Calculated properties

one molybdenum atom on an unsupported, defect-free monolayer of GaSe (at the energy maximum along the penetration reaction coordinate) was studied in r2SCAN+rVV10 (remark: the spin state depends on the k-mesh; the top is a crossing of two electronic states), where its site-projected moment of Mo (Hirshfeld scheme) equals 3.87 μB and its net magnetic moment (spin) equals 4 μB.

Within r2SCAN+rVV10, one Mo atom on free-standing pristine monolayer InSe (at the transition state for passing through) (remark: the spin state depends on the k-mesh; the top is a crossing of two electronic states; the highest hop lies on one face, not in the crossing) is found to have a site-projected moment of Mo (Hirshfeld scheme) of 3.97 μB and a net magnetic moment (spin) of 6 μB.